At the HSE06@PBE level, C_N in tetragonal H1 Li4 N1 [I4₁/a] (1 out of 10) shows a computed largest eigenvalue gap in the neighborhood of the Fermi level of 1.471 eV, a computed HOMO-LUMO gap of 1.471 eV, a M_tot per cell of 1 μB and a largest on-site spin moment of 0.207 μB.